Calculated properties

With HSE06, we obtain for Mn3CuO4 in Fmmm (remark: doubtful: the cell and its end members may not have kept one structure) a mixing enthalpy with respect to P42/mmc CuO and P42/mmc MnO of -74.08 meV per atom. With LDA, we obtain for a (010) film of RbCo3O6 (about 13 Å thick (on the ordered crystal's own axes)) a D(E) averaged from about 0.2 eV below to about 0.2 eV above E_F of 0.577 states/eV per atom, a spin polarization around the Fermi energy of -59.75 % and a largest local magnetic moment (spin contribution) of 1.857 Bohr magnetons. Calculations on the (101) surface of La4Sc in I4/mmm (film thickness 7.2 Å) with PBEsol yield a specific surface energy of 1.00 J m-2. With PBEsol, we obtain for a neutral rhodium monovacancy (VRh) in IrRh in Pmmn (Ir-rich case, periodic cell with 32 atoms) an E_f of 1.94 eV.